DFT results

Within PBEsol, a (110)-oriented AgFeSc$_{2}$ surface (P4/mmm) (6.6 Å thick film) (remark: doubtful) is found to have a surface energy σ of 1.64 J m-2.
Within HSE06, a (101)-oriented AlPt$_{2}$Co$_{3}$ surface (P4/mmm) (10.4 Å thick film) is found to have a magnetic moment per atom of 1.06 μB/atom.
Within HSE12s, a neutral Pd vacancy defect (Vac$_{\mathrm{Pd}}$) in Ga$_{4}$PdSc (P2$_{1}$/m) (supercell of 24 atoms) is found to have a mean density of states in a window of roughly ±0.4 eV centred on E$_{F}$ of 0.267 states/eV per atom.
A neutral Zn vacancy (site 3 of 3) in CdZn6S7 (C2) (28-atom cell, from the pure elements) was studied in r²SCAN+D3(BJ)-ATM (remark: doubtful: it includes the strain energy of another functional's geometry), where its formation energy equals 4.71 eV.